Relaxed structures from a DFT study of Na on Cd's site at the perfect screw dislocation in CdTe (F-43m)

They can include metastable forms and reference structures, such as a clean host or a free molecule. Learned potentials proposed many of the starting structures, and made any amorphous part.

The defect in the dipole's cell (Cd287NaTe288, charge +1), relaxed in r2SCAN:
576
Lattice="24.4714 -22.6404 2.3182 23.7863 22.6404 -2.3204 0 0 18.5481" pbc="T T T"
Te 16.874 14.776 -0.961
Cd 33.028 11.849 -0.887
Cd 16.903 11.887 -0.934
Cd 30.344 8.057 -0.749
Te 22.312 10.814 -0.679
Te 30.353 10.894 -0.706
Te 27.674 7.094 -0.63
Cd 22.305 7.975 -0.648
Cd 24.984 11.775 -0.623
Cd 19.614 15.539 -0.6
Te 24.981 14.612 -0.494
Cd 27.651 15.585 -0.525
Te 27.599 18.415 -0.256
Te 19.598 18.353 -0.215
Cd 22.264 19.333 -0.174
Te 2.302 -0.474 0.222
Cd 4.958 0.51 0.277
Cd 45.241 0.475 0.313
Cd 14.463 -3.308 0.488
Te 42.559 -0.474 0.485
Te 10.318 -0.437 0.504
Te 4.904 3.335 0.55
Te 36.048 -4.092 0.584
Cd 39.791 4.146 0.789
Cd 7.569 4.288 0.751
Te 7.565 7.124 0.803
Cd 36.01 -6.926 0.921
Te 39.732 6.996 0.979
Cd 10.248 8.024 1.075
Cd 12.902 11.816 1.114
Te 37.012 3.482 1.168
Te 12.951 3.258 1.288
Te 15.603 7.048 1.32
Cd 34.357 8.056 1.284
Cd 11.921 -6.968 1.409
Cd 12.937 0.419 1.404
Te 18.261 10.857 1.377
Te 34.362 10.893 1.414
Cd 15.631 4.201 1.529
Cd 18.272 8.007 1.504
Te 9.248 -7.952 1.613
Te 31.682 7.138 1.574
Cd 20.951 11.746 1.624
Cd 29.004 11.821 1.626
Te 11.94 -4.132 1.724
Te 20.992 3.255 1.739
Cd 31.666 4.31 1.672
Te 23.656 7.054 1.678
Cd 26.326 8.016 1.69
Te 26.333 10.854 1.692
Te 20.948 14.585 1.714
Cd 36.569 0.859 1.79
Te 29.013 3.332 1.827
Cd 23.66 4.218 1.826
Te 29.001 14.657 1.777
Cd 23.624 15.541 1.825
Cd 38.46 -3.227 1.907
Te 18.357 -0.56 1.866
Cd 6.475 -3.239 1.97
Te 34.166 -0.47 2.015
Cd 21.016 0.422 2.003
Te 26.382 -0.481 2.124
Cd 29.03 0.509 2.106
Te 23.603 18.368 2.112
Cd 26.263 19.353 2.092
Te 23.875 -4.271 2.499
Cd 18.524 -3.347 2.527
Cd 26.534 -3.296 2.531
Te 46.556 -0.505 2.605
Te 6.304 -0.45 2.575
Cd 0.961 0.475 2.562
Te 31.912 -4.211 2.697
Cd 24.02 -18.401 2.832
Cd 23.938 -7.098 2.783
Te 15.873 -4.302 2.813
Cd 34.564 -3.237 2.809
Cd 41.085 0.422 2.83
Cd 8.949 0.531 2.828
Te 21.343 -19.354 2.906
Te 26.658 -11.781 2.949
Te 21.275 -8.069 2.859
Te 29.311 -7.992 2.858
Te 23.993 -15.573 2.967
Cd 26.666 -14.615 2.973
Cd 21.288 -10.903 2.982
Cd 29.33 -10.828 3.026
Cd 31.981 -7.049 2.995
Cd 18.619 -14.692 3.085
Cd 15.921 -7.123 3.111
Te 41.091 3.243 3.116
Te 8.925 3.354 3.08
Te 18.618 -11.857 3.152
Te 34.706 -11.771 3.238
Te 37.369 -7.973 3.239
Te 38.427 -0.604 3.199
Cd 38.411 7.999 3.326
Te 11.589 7.055 3.417
Te 14.251 10.836 3.449
Cd 13.254 -10.815 3.517
Cd 11.598 4.211 3.575
Cd 35.652 4.368 3.561
Te 35.698 7.171 3.617
Cd 14.263 7.991 3.624
Te 13.253 -7.976 3.686
Cd 16.94 11.715 3.724
Te 16.956 14.553 3.713
Cd 40.024 -7.089 3.765
Te 14.32 -0.656 3.85
Te 19.618 7.033 3.835
Cd 33.031 11.846 3.762
Te 16.96 3.217 3.874
Cd 30.338 8.072 3.905
Te 22.301 10.816 3.943
Te 30.35 10.906 3.94
Cd 7.892 -7.03 3.96
Te 33.018 3.375 3.99
Cd 19.627 4.19 4.029
Te 27.672 7.099 4.015
Cd 22.294 7.976 3.983
Cd 24.976 11.775 4.009
Cd 19.618 15.51 4.044
Te 40.018 -4.266 4.064
Cd 16.962 0.366 4.137
Cd 27.67 4.266 4.146
Te 24.971 14.611 4.135
Cd 27.643 15.58 4.111
Cd 10.478 -3.184 4.172
Te 25.008 3.295 4.162
Te 7.833 -4.192 4.253
Cd 42.682 -3.327 4.41
Te 22.382 -0.51 4.354
Cd 25.041 0.466 4.427
Cd 32.931 0.562 4.36
Te 19.601 18.333 4.351
Te 27.604 18.41 4.389
Cd 22.259 19.316 4.439
Te 30.322 -0.46 4.47
Cd 22.522 -3.321 4.795
Te 2.316 -0.477 4.849
Te 19.869 -4.302 4.861
Te 27.885 -4.237 4.876
Cd 45.173 0.43 4.942
Cd 4.969 0.51 4.911
Cd 30.544 -3.262 4.979
Te 25.36 -19.34 5.142
Te 25.284 -8.029 5.115
Cd 14.464 -3.31 5.126
Te 42.501 -0.552 5.064
Te 10.314 -0.444 5.142
Cd 28.028 -18.373 5.19
Cd 19.933 -7.126 5.173
Cd 27.949 -7.065 5.157
Te 36.035 -4.146 5.209
Te 4.904 3.333 5.187
Cd 19.991 -18.449 5.255
Te 28.015 -15.539 5.295
Cd 22.639 -14.659 5.294
Te 22.635 -11.824 5.302
Cd 25.305 -10.863 5.262
Te 33.359 -7.969 5.335
Te 19.964 -15.617 5.4
Cd 30.687 -14.587 5.428
Te 30.686 -11.749 5.359
Te 17.269 -8.072 5.421
Cd 7.569 4.283 5.388
Te 7.562 7.117 5.44
Cd 17.278 -10.904 5.481
Cd 33.364 -10.814 5.535
Cd 36.027 -6.994 5.524
Cd 39.745 4.208 5.468
Te 39.729 7.039 5.637
Cd 37.015 0.469 5.693
Cd 10.245 8.012 5.712
Cd 12.905 11.79 5.744
Te 14.598 -11.801 5.803
Te 37.056 3.289 5.771
Te 12.946 3.243 5.928
Cd 11.922 -6.968 6.05
Cd 12.933 0.405 6.043
Te 15.602 7.02 5.965
Cd 34.357 8.068 5.982
Te 18.291 10.775 6.05
Te 34.365 10.9 6.07
Cd 15.627 4.178 6.169
Te 31.681 7.142 6.22
Cd 18.285 7.937 6.156
Te 9.249 -7.954 6.256
Cd 31.673 4.315 6.318
Te 23.645 7.059 6.314
Cd 26.316 8.022 6.331
Te 26.321 10.859 6.33
Cd 20.959 11.733 6.262
Cd 28.995 11.822 6.273
Te 11.941 -4.133 6.365
Cd 38.563 -3.296 6.351
Te 20.984 3.263 6.374
Te 20.96 14.57 6.359
Te 28.993 14.659 6.418
Te 18.358 -0.558 6.506
Te 29.019 3.335 6.475
Cd 23.654 4.222 6.469
Cd 23.629 15.539 6.464
Cd 6.478 -3.241 6.61
Te 34.419 -0.416 6.602
Cd 21.017 0.429 6.643
Te 23.591 18.367 6.742
Cd 26.251 19.353 6.727
Te 26.384 -0.473 6.777
Cd 29.031 0.514 6.788
Te 23.86 -4.269 7.135
Cd 18.528 -3.345 7.168
Cd 26.513 -3.29 7.158
Te 6.304 -0.452 7.213
Te 46.57 -0.517 7.205
Cd 0.969 0.472 7.182
Te 31.922 -4.204 7.322
Cd 23.935 -7.095 7.422
Cd 34.562 -3.196 7.402
Cd 41.121 0.38 7.431
Cd 24.01 -18.417 7.475
Te 21.272 -8.063 7.498
Te 29.313 -7.99 7.491
Te 15.877 -4.302 7.452
Cd 8.949 0.527 7.467
Te 21.338 -19.387 7.552
Te 23.99 -15.585 7.605
Cd 26.661 -14.62 7.611
Te 26.656 -11.784 7.587
Cd 21.289 -10.895 7.623
Cd 31.985 -7.044 7.623
Cd 18.627 -14.678 7.738
Cd 29.327 -10.827 7.663
Cd 15.924 -7.123 7.75
Te 38.487 -0.697 7.747
Te 41.084 3.21 7.743
Te 8.922 3.35 7.719
Te 18.618 -11.844 7.794
Te 34.704 -11.785 7.872
Te 37.381 -8.006 7.864
Cd 38.395 8.001 7.993
Te 11.585 7.049 8.055
Te 14.249 10.82 8.09
Cd 13.262 -10.822 8.155
Cd 11.596 4.205 8.214
Cd 35.737 4.206 8.181
Te 35.723 7.049 8.241
Te 13.257 -7.981 8.324
Cd 40.071 -7.206 8.35
Cd 14.262 7.978 8.262
Cd 16.946 11.674 8.363
Cd 33.024 11.854 8.41
Te 16.969 14.505 8.351
Te 40.13 -4.38 8.498
Te 14.316 -0.659 8.491
Te 16.956 3.213 8.52
Te 19.62 7.02 8.504
Cd 7.884 -7.03 8.599
Te 33.048 3.374 8.621
Cd 22.292 7.979 8.625
Cd 30.335 8.059 8.555
Te 22.297 10.819 8.594
Te 30.348 10.896 8.579
Cd 19.626 4.179 8.677
Te 27.665 7.101 8.653
Cd 24.971 11.78 8.652
Cd 19.619 15.491 8.683
Cd 10.474 -3.184 8.813
Cd 16.958 0.364 8.776
Te 25.012 3.295 8.801
Cd 27.676 4.268 8.791
Te 24.967 14.617 8.782
Cd 27.638 15.588 8.751
Te 7.829 -4.191 8.898
Cd 33.079 0.569 8.942
Cd 42.745 -3.365 9.011
Te 22.385 -0.505 8.996
Te 19.602 18.312 8.996
Te 27.588 18.418 9.032
Te 30.441 -0.446 9.089
Cd 25.046 0.466 9.083
Cd 22.255 19.307 9.077
Cd 22.529 -3.318 9.443
Te 19.874 -4.299 9.504
Te 27.862 -4.236 9.5
Te 2.31 -0.476 9.482
Cd 4.964 0.508 9.547
Cd 30.508 -3.258 9.577
Te 42.589 -0.58 9.634
Cd 45.238 0.432 9.55
Te 25.362 -19.344 9.782
Cd 28.029 -18.375 9.827
Te 25.283 -8.029 9.75
Cd 19.933 -7.123 9.816
Cd 27.948 -7.066 9.789
Te 36.066 -4.146 9.781
Cd 14.463 -3.312 9.763
Te 10.312 -0.444 9.784
Te 4.9 3.332 9.826
Cd 19.974 -18.463 9.892
Te 28.013 -15.542 9.931
Cd 22.636 -14.665 9.931
Te 22.633 -11.829 9.939
Cd 25.302 -10.864 9.899
Te 19.964 -15.629 10.042
Te 30.682 -11.752 9.995
Te 33.354 -7.977 9.96
Cd 7.565 4.281 10.026
Cd 30.685 -14.59 10.064
Cd 17.275 -10.905 10.126
Te 17.269 -8.073 10.063
Cd 36.012 -6.979 10.108
Cd 37.068 0.328 10.134
Cd 39.739 4.149 10.107
Te 7.556 7.115 10.078
Cd 33.362 -10.821 10.164
Te 39.725 6.994 10.278
Cd 10.239 8.007 10.348
Cd 12.887 11.777 10.372
Te 14.594 -11.804 10.45
Te 37.075 3.169 10.455
Te 12.947 3.247 10.568
Te 15.6 7.033 10.614
Cd 34.368 8.023 10.571
Cd 11.922 -6.972 10.686
Cd 12.932 0.409 10.683
Te 18.279 10.798 10.725
Te 34.366 10.864 10.692
Cd 38.745 -3.466 10.751
Cd 15.626 4.189 10.811
Cd 18.281 7.957 10.812
Te 9.246 -7.949 10.896
Te 31.692 7.105 10.854
Cd 20.955 11.74 10.913
Cd 28.993 11.827 10.904
Te 11.941 -4.136 11.002
Te 20.982 3.261 11.02
Cd 31.71 4.27 10.978
Te 23.643 7.06 10.953
Cd 26.312 8.025 10.97
Te 26.322 10.862 10.967
Te 20.951 14.579 11.018
Te 18.352 -0.561 11.143
Te 29.039 3.327 11.109
Cd 23.649 4.225 11.1
Te 28.994 14.663 11.053
Cd 23.623 15.545 11.11
Cd 6.465 -3.237 11.25
Te 34.471 -0.39 11.291
Cd 21.007 0.427 11.28
Te 26.437 -0.472 11.408
Cd 29.101 0.505 11.395
Te 23.566 18.373 11.4
Cd 26.232 19.355 11.374
Te 23.883 -4.264 11.778
Cd 18.525 -3.347 11.807
Cd 26.543 -3.29 11.816
Te 46.579 -0.523 11.844
Cd 0.975 0.471 11.822
Te 31.859 -4.216 11.916
Cd 34.483 -3.206 11.896
Te 6.299 -0.446 11.853
Cd 41.257 0.361 11.992
Cd 24.01 -18.417 12.113
Te 21.277 -8.066 12.136
Te 29.303 -7.996 12.125
Cd 23.94 -7.093 12.061
Te 15.874 -4.304 12.09
Te 38.705 -0.922 12.113
Cd 8.945 0.534 12.107
Te 21.34 -19.389 12.185
Te 23.992 -15.585 12.241
Cd 26.662 -14.622 12.249
Te 26.654 -11.787 12.223
Cd 31.973 -7.049 12.241
Cd 43.748 4.16 12.205
Cd 21.286 -10.901 12.261
Cd 29.324 -10.832 12.299
Cd 18.614 -14.696 12.378
Te 18.616 -11.859 12.433
Cd 15.92 -7.126 12.389
Te 41.081 3.176 12.394
Te 8.926 3.358 12.356
Te 34.688 -11.791 12.509
Te 37.342 -8.02 12.472
Cd 38.4 7.984 12.625
Te 11.59 7.065 12.694
Te 14.244 10.865 12.735
Cd 13.253 -10.825 12.799
Cd 11.599 4.22 12.851
Cd 35.772 4.233 12.898
Te 35.718 7.061 12.863
Cd 14.261 8.014 12.903
Te 13.253 -7.985 12.962
Cd 40.039 -7.323 12.971
Cd 16.936 11.725 13.036
Cd 33.029 11.843 13.026
Te 16.957 14.579 13.023
Te 40.143 -4.51 13.082
Te 14.317 -0.655 13.129
Cd 7.884 -7.023 13.237
Te 16.958 3.218 13.158
Te 19.62 7.032 13.154
Cd 30.339 8.063 13.169
Te 22.306 10.816 13.233
Te 30.35 10.898 13.206
Te 33.079 3.292 13.271
Cd 19.625 4.189 13.319
Te 27.67 7.096 13.281
Cd 22.296 7.976 13.267
Cd 24.978 11.782 13.292
Cd 19.635 15.525 13.345
Cd 10.474 -3.18 13.447
Cd 16.958 0.368 13.415
Te 25.006 3.293 13.428
Cd 27.669 4.263 13.411
Te 24.97 14.618 13.42
Cd 27.641 15.588 13.388
Te 7.828 -4.185 13.532
Cd 42.701 -3.395 13.639
Te 22.384 -0.512 13.621
Te 30.441 -0.479 13.743
Cd 25.042 0.463 13.684
Na 36.504 0.544 13.709
Te 19.531 18.349 13.684
Te 27.592 18.419 13.665
Cd 22.207 19.309 13.729
Cd 33.083 0.471 13.795
Te 19.874 -4.303 14.139
Cd 22.529 -3.324 14.076
Te 2.304 -0.473 14.13
Te 27.908 -4.235 14.154
Cd 45.252 0.424 14.193
Cd 4.96 0.513 14.189
Te 35.813 -4.126 14.321
Cd 30.58 -3.288 14.264
Te 42.605 -0.613 14.262
Te 25.359 -19.345 14.421
Te 25.291 -8.029 14.389
Cd 27.957 -7.065 14.432
Cd 14.463 -3.31 14.4
Cd 38.327 -2.864 14.406
Te 10.313 -0.439 14.42
Cd 28.025 -18.373 14.467
Cd 25.303 -10.865 14.537
Cd 19.932 -7.128 14.45
Te 4.909 3.339 14.461
Te 28.013 -15.54 14.572
Cd 22.634 -14.67 14.565
Te 22.635 -11.833 14.576
Te 30.681 -11.748 14.633
Te 33.338 -7.964 14.592
Te 19.965 -15.642 14.677
Cd 30.684 -14.586 14.704
Te 17.268 -8.078 14.698
Cd 35.997 -6.962 14.702
Cd 7.574 4.297 14.663
Te 7.573 7.133 14.715
Cd 17.273 -10.912 14.761
Cd 33.357 -10.808 14.8
Cd 39.7 4.179 14.751
Te 39.745 7.012 14.916
Cd 10.255 8.046 14.984
Cd 12.903 11.876 15.009
Te 14.594 -11.815 15.085
Te 37.102 3.157 15.119
Te 12.95 3.255 15.204
Te 15.603 7.046 15.245
Cd 34.369 8.042 15.199
Cd 11.92 -6.97 15.321
Cd 12.932 0.416 15.319
Te 34.364 10.88 15.322
Cd 15.628 4.199 15.447
Te 18.278 10.83 15.374
Te 9.248 -7.957 15.524
Cd 31.686 4.287 15.549
Te 31.689 7.119 15.471
Cd 18.277 7.982 15.456
Cd 20.967 11.736 15.548
Cd 29.001 11.823 15.538
Te 11.94 -4.134 15.637
Te 23.653 7.054 15.589
Cd 26.323 8.019 15.601
Te 26.33 10.856 15.602
Te 20.987 3.257 15.653
Te 29.022 3.322 15.728
Cd 23.656 4.219 15.736
Te 20.963 14.577 15.655
Te 28.999 14.659 15.686
Te 18.357 -0.561 15.777
Cd 23.635 15.549 15.752
Cd 6.467 -3.232 15.886
Cd 21.015 0.424 15.911
Te 26.385 -0.486 16.027
Cd 29.031 0.497 16.002
Te 23.57 18.377 16.026
Cd 26.236 19.356 16.004
Te 34.657 -0.327 16.063
Te 23.879 -4.272 16.411
Cd 18.526 -3.347 16.441
Cd 26.539 -3.301 16.444
Te 46.553 -0.518 16.514
Te 6.302 -0.442 16.49
Cd 0.958 0.466 16.47
Te 31.968 -4.198 16.613
Cd 41.216 0.157 16.641
Cd 23.939 -7.099 16.697
Te 15.874 -4.303 16.726
Cd 34.583 -3.081 16.661
Cd 8.947 0.542 16.742
Te 21.33 -19.401 16.823
Cd 24 -18.419 16.752
Te 21.276 -8.068 16.772
Te 29.324 -7.984 16.768
Cd 43.689 4.099 16.836
Te 23.987 -15.588 16.88
Cd 26.658 -14.62 16.888
Te 26.658 -11.783 16.862
Cd 21.29 -10.901 16.898
Cd 29.328 -10.822 16.939
Cd 31.998 -7.036 16.903
Te 38.903 -1.666 16.894
Cd 18.633 -14.688 17.013
Cd 15.92 -7.124 17.023
Te 41.035 3.034 16.988
Te 8.931 3.366 16.992
Te 18.62 -11.855 17.069
Te 34.713 -11.745 17.144
Te 37.299 -7.89 17.124
Cd 38.384 7.995 17.245
Cd 35.669 4.244 17.304
Te 11.6 7.083 17.326
Cd 13.255 -10.823 17.429
Te 14.249 10.899 17.35
Cd 39.957 -7.09 17.523
Cd 11.604 4.235 17.485
Te 35.7 7.083 17.499
Cd 14.271 8.042 17.53
Te 13.253 -7.982 17.596
Te 14.32 -0.654 17.762
Te 16.961 3.219 17.79
Te 19.63 7.027 17.776
Cd 7.889 -7.027 17.867
Te 33.014 3.378 17.889
Cd 16.962 0.368 18.048
Cd 19.629 4.184 17.952
Cd 27.674 4.26 18.041
Te 40.051 -3.933 18.09
Cd 10.476 -3.177 18.081
Cd 32.955 0.559 18.119
Te 25.01 3.29 18.066
Te 7.832 -4.188 18.163
Te 22.379 -0.515 18.26
Te 30.351 -0.469 18.349
Cd 25.037 0.461 18.326
Cd 42.823 -3.222 18.381
Cd 22.528 -3.325 18.71
Te 19.873 -4.304 18.774
Te 27.896 -4.24 18.788
Cd 30.558 -3.271 18.877
Te 25.286 -8.038 19.025
Te 25.363 -19.346 19.053
Cd 28.03 -18.373 19.1
Cd 19.931 -7.128 19.086
Cd 27.952 -7.071 19.067
Te 28.018 -15.539 19.205
Cd 22.611 -14.694 19.203
Te 22.627 -11.851 19.212
Cd 25.293 -10.875 19.173
Te 19.945 -15.688 19.311
Cd 30.689 -14.582 19.338
Te 30.692 -11.743 19.269
Te 17.267 -8.075 19.334
Te 33.364 -7.956 19.251
Cd 17.271 -10.908 19.396
Cd 33.369 -10.802 19.446
Te 14.591 -11.806 19.721
